First-principles data

Within DFT (r2SCAN), CsB2PO6 [Pna21] is found to have a total magnetic moment per atom of 0.0 μB/atom.
Within r2SCAN+rVV10, Cs(OF2)(PF6) [P-1] is found to have a total magnetic moment per atom of 0.0 μB/atom.
Within DFT (r2SCAN), intermetallic LuPtSn [F-43m] is found to have a total magnetic moment per atom of 0.0 μB/atom.
the zirconium niobium nitride Zr5NbN6 [C2/m] was studied in DFT (r2SCAN), where its total magnetic moment per atom equals 0.0 μB/atom.
CaAl2GeO6 [P21/c] was studied in DFT (r2SCAN), where its total magnetic moment per atom equals 0.0 μB/atom.
Within DFT (r2SCAN), the manganese cobalt arsenide MnCoAs [F-43m] is found to have a total magnetic moment per atom of 1.0 μB/atom.
the lithium tantalum selenide LiTaSe2 [R3m] was studied in r2SCAN+rVV10, where its total magnetic moment per atom equals 0.0 μB/atom.
the cobalt gallium titanium oxide Co2Ga2TiO8 [C2/m] was studied in r2SCAN+U, where its total magnetic moment per atom equals 0.0 μB/atom.
Within DFT (r2SCAN), K2SeS4 [Pnma] is found to have a total magnetic moment per atom of 0.0 μB/atom.
the ruthenium phosphide RuP4 [C2/c] was studied in DFT (r2SCAN), where its total magnetic moment per atom equals 0.0 μB/atom.
Within r2SCAN+rVV10, MgSi5P2 [P-4m2] is found to have a total magnetic moment per atom of 0.0 μB/atom.
Within r2SCAN+U, the titanium vanadium oxide TiVO4 [C2/m] (remark: the magnetic order is undecided) is found to have a total magnetic moment per atom of 0.2 μB/atom.
Within DFT (r2SCAN), the zinc tin oxide ZnSn3O7 [Pmn21] is found to have a total magnetic moment per atom of 0.0 μB/atom.
calcium ferrite-type SrSc2O4 was studied in SCAN, where its total magnetic moment per atom equals 0.0 μB/atom.
Within r2SCAN+U, the iron rhodium oxide FeRhO3 [C2/m] is found to have a total magnetic moment per atom of 0.0 μB/atom.
intermetallic Ba2Sn [P63/mmc] was studied in hybrid DFT (HSE06), where its total magnetic moment per atom equals 0.0 μB/atom.
Within DFT (r2SCAN), ordered Cd0.5Zn0.5SiAs2 [I-42m] is found to have a total magnetic moment per atom of 0.0 μB/atom.
intermetallic TaNi2Zn [Fm-3m] was studied in DFT (r2SCAN), where its total magnetic moment per atom equals 0.0 μB/atom.
Sn3SbTe2 [Immm] was studied in r2SCAN+rVV10, where its total magnetic moment per atom equals 0.0 μB/atom.
Within DFT (r2SCAN), ordered In0.25Ga0.25Al0.5S [I422] is found to have a total magnetic moment per atom of 0.0 μB/atom.
Within DFT (r2SCAN), ordered Cd0.5Zn0.5MoN2 [P-3m1] is found to have a total magnetic moment per atom of 0.0 μB/atom.
Within DFT (r2SCAN), LiAu2Sn2 [Pmmn] is found to have a total magnetic moment per atom of 0.0 μB/atom.
CaYC [R3m] was studied in rev-vdW-DF2, where its total magnetic moment per atom equals 0.0 μB/atom.
Within hybrid DFT (HSE06), the magnesium zinc tin oxide MgZnSn3O8 [P63mc] is found to have a total magnetic moment per atom of 0.0 μB/atom.